Na2FeSiSe4 (space group No. 82)
functional: HSE06
calculated min. direct gap: 3.03 eV

Ba3Ni4O12 (space group P-6m2)
functional: r²SCAN
volume: 13.9 Å^3/atom

Sr2CuO2Cl2 (space group No. 139)
functional: r²SCAN
density: 4.58 g/cm3
energy relative to competing phases: -22 meV atom⁻¹
cohesive energy per atom: 4.63 eV/atom

LuNiGe2 (space group No. 63)
functional: r²SCAN
E_f: -0.63 eV/atom